Sr4TiCoO8 (space group Cmmm) by PBEsol => average DOS within approximately ±0.4 eV of the Fermi level 0.320 states/eV per atom, spin polarisation near the Fermi level -71.46 %, highest spin magnetic moment among all atomic sites 0.700 Bohr magnetons